We ran r2SCAN on BaSr5O6 (space group C2/m) and found that its atomic volume is 18 Å^3/atom. When RhV2C (space group P63/mmc) is calculated with r2SCAN, the atomic volume is 11 Å^3/atom. When PdP2 (palladium diphosphide) (space group C2/c) is calculated with r2SCAN, the atomic volume is 17 Å^3/atom. We ran r2SCAN+rVV10 on Ga2GeO5 (space group P21/c) and found that its atomic volume is 12 Å^3/atom. We ran r2SCAN on TiSc3N4 (space group Cmmm) and found that its atomic volume is 11 Å^3/atom. When AgTe5 (space group Cmcm) is calculated with r2SCAN+rVV10, the atomic volume is 29 Å^3/atom. When CoAuSe4 (space group P2/m) is calculated with r2SCAN, the atomic volume is 21 Å^3/atom. We ran r2SCAN on Ta8Ti (space group I4/mmm) and found that its atomic volume is 18 Å^3/atom.